Q: What does r2SCAN+rVV10 give for HexSH adsorbed on hydroxylated monoclinic ZrO2(-111), with 4.5 bridging OH per nm² (adsorbed without dissociation, 0.75/nm²) (remark: at best metastable, as a reacted form is lower in r2SCAN+rVV10)?
A: The deformation energy of the substrate is 0.11 eV, the adsorbate contribution to the deformation energy is 0.06 eV, the interaction energy between the deformed adsorbate and the deformed surface is -1.40 eV and the nonlocal correlation contribution to the adsorption energy (dispersion) is -0.56 eV.

Task: estimate the r2SCAN+rVV10 result for AlEt3 adsorbed on Ru(0001), with a full layer of H in fcc hollows (coverage 0.99 per nm², intact).
Answer: deformation energy of the substrate 0.01 eV, adsorbate contribution to the deformation energy 0.09 eV, interaction energy between the deformed adsorbate and the deformed surface -0.96 eV and nonlocal correlation contribution to the adsorption energy (dispersion) -0.65 eV

Task: estimate the r2SCAN+rVV10 result for CO adsorbed on α-cristobalite SiO2(101) with 4.9 single silanols per nm² (coverage 0.61 per nm², intact).
Answer: deformation energy of the substrate 0.03 eV, adsorbate contribution to the deformation energy 0.00 eV, interaction energy between the deformed adsorbate and the deformed surface -0.25 eV, nonlocal correlation contribution to the adsorption energy (dispersion) -0.09 eV, zero-point energy change upon adsorption (ΔZPE) 0.03 eV and highest harmonic wavenumber of the adsorbate 2212 cm⁻¹

Q: What does r2SCAN+rVV10 give for AlMe2Cl adsorbed on fluorinated monoclinic HfO2(001), with 7.6 bridging F per nm² (adsorbed without dissociation, 0.95/nm²) (remark: one of several forms of this termination; the surface is metastable, as it has a lower form)?
A: The deformation energy of the substrate is 0.54 eV, the adsorbate contribution to the deformation energy is 0.66 eV, the interaction energy between the deformed adsorbate and the deformed surface is -3.34 eV and the nonlocal correlation contribution to the adsorption energy (dispersion) is -0.40 eV.

Task: estimate the r2SCAN+rVV10 result for AlHMe2 adsorbed on bare TiN(100) (adsorbed without dissociation, 0.86/nm²).
Answer: deformation energy of the substrate 0.23 eV, adsorbate contribution to the deformation energy 0.55 eV, interaction energy between the deformed adsorbate and the deformed surface -3.36 eV and nonlocal correlation contribution to the adsorption energy (dispersion) -0.40 eV

Task: estimate the r2SCAN+rVV10 result for adsorbed H2Se on a fluorinated α-Al2O3 (0001) surface carrying 15.3 bridging F atoms per nm² (adsorbed without dissociation, 0.73/nm²).
Answer: deformation energy of the substrate 0.00 eV, adsorbate contribution to the deformation energy 0.00 eV, interaction energy between the deformed adsorbate and the deformed surface -0.15 eV, nonlocal correlation contribution to the adsorption energy (dispersion) -0.11 eV, zero-point energy change upon adsorption (ΔZPE) 0.03 eV and highest harmonic wavenumber of the adsorbate 2439 cm⁻¹

Task: estimate the r2SCAN+rVV10 result for AlH3(NMe3) adsorbed on bare Rh(111) (adsorbed without dissociation, 1.01/nm²) (remark: partly dissociated, with a bond stretched by over 18%).
Answer: deformation energy of the substrate 0.33 eV, adsorbate contribution to the deformation energy 1.54 eV, interaction energy between the deformed adsorbate and the deformed surface -6.45 eV and nonlocal correlation contribution to the adsorption energy (dispersion) -0.56 eV

Task: estimate the r2SCAN+rVV10 result for SiBr4 adsorbed on hydroxylated anatase TiO2(001), with 4.7 terminal OH per nm² (coverage 0.78 per nm², intact) (remark: the real surface's reconstruction is left out).
Answer: deformation energy of the substrate 2.63 eV, adsorbate contribution to the deformation energy 2.78 eV, interaction energy between the deformed adsorbate and the deformed surface -6.06 eV, nonlocal correlation contribution to the adsorption energy (dispersion) -0.65 eV, zero-point energy change upon adsorption (ΔZPE) 0.02 eV and highest harmonic wavenumber of the adsorbate 850 cm⁻¹

Task: estimate the r2SCAN+rVV10 result for SiMe3Cl adsorbed on bare Cu(100) (coverage 0.99 per nm², intact).
Answer: deformation energy of the substrate 0.02 eV, adsorbate contribution to the deformation energy 0.03 eV, interaction energy between the deformed adsorbate and the deformed surface -0.70 eV and nonlocal correlation contribution to the adsorption energy (dispersion) -0.38 eV

Task: estimate the r2SCAN+rVV10 result for tBuNH2 adsorbed on bare Si(100), with buckled dimers (p(2×2)) (adsorbed without dissociation, 0.85/nm²).
Answer: deformation energy of the substrate 0.32 eV, adsorbate contribution to the deformation energy 0.11 eV, interaction energy between the deformed adsorbate and the deformed surface -2.34 eV and nonlocal correlation contribution to the adsorption energy (dispersion) -0.32 eV

Task: estimate the r2SCAN+rVV10 result for tricarbonyl(1,3-cyclohexadiene)ruthenium adsorbed on amorphous Si3N4 with 4.3 NH2 and 4.3 NH per nm² (adsorbed without dissociation, 0.86/nm²) (remark: one small patch, and a learned potential made the glass; the surface is metastable, as it has a lower form).
Answer: deformation energy of the substrate 0.02 eV, adsorbate contribution to the deformation energy 0.01 eV, interaction energy between the deformed adsorbate and the deformed surface -0.82 eV and nonlocal correlation contribution to the adsorption energy (dispersion) -0.50 eV